At the r2SCAN level, Ti substituting for Zn in zinc-blende ZnS shows a Ti–S nearest-neighbour bond length for charge +1 of 2.38 Å, a displacement of Ti from the lattice site in charge state +1 of 0.06 Å, a Ti–S nearest-neighbour bond length for charge 0 of 2.44 Å and a displacement of Ti from the lattice site in charge state 0 of 0.02 Å.